glassy InGaZnO4, O atom (of a hydroxyl; neighbours Zn at 1.94 Å (which has 4 O), In at 2.15 Å (5 O), In at 2.30 Å (5 O); H at 1.016 Å; 1.02 Å from the defect) at interstitial H (charge +1; as a hydroxyl; nearest metals In at 2.5 Å, Ga at 2.5 Å, Zn at 2.5 Å, In at 2.5 Å and In at 3.0 Å)
functional: HSE06 ΔSCF on r2SCAN geometries
remark: a learned potential made the glass; without the cell's charged background, about 0.2 eV higher per unit of positive charge
O 1s core-level shift (CLS) from the mean O binding energy in the pristine film: 1.47 eV